| Formula | Case | Theory | Remark | Result |
|---|---|---|---|---|
| *SiH2OH → *SiHOH + *H over Mo(321) | - | harmonic transition-state theory on r²SCAN+rVV10//rev-vdW-DF2 | the same calculation in rev-vdW-DF2 missed its lab check on barriers | log₁₀ of the forward rate constant k_f (s⁻¹) at 200 °C 12.9; log₁₀ of the forward rate constant k_f (s⁻¹) at 300 °C 12.9; log₁₀ of the forward rate constant k_f (s⁻¹) at 400 °C 13.0; log10 of the reverse reaction rate per site in s⁻¹ at unit coverages and 300 °C 8.6 |
| the reaction Ru(PhEt)(chd)* → Ru(cyclo[CH2CHCHCHCHCH])(PhEt)* + H* on Ru(0001) | PhEt: ethylbenzene, chd: 1,3-cyclohexadiene | harmonic transition-state theory on r²SCAN+rVV10//rev-vdW-DF2 | the same calculation in rev-vdW-DF2 missed its lab check on barriers | log₁₀ of the forward rate constant k_f (s⁻¹) at 200 °C 0.0; log₁₀ of the forward rate constant k_f (s⁻¹) at 300 °C 2.3; log₁₀ of the forward rate constant k_f (s⁻¹) at 400 °C 4.0; log10 of the reverse reaction rate per site in s⁻¹ at unit coverages and 300 °C -20.9; log10 γ at 300 °C, γ = reaction probability per gas-surface collision 0.0 |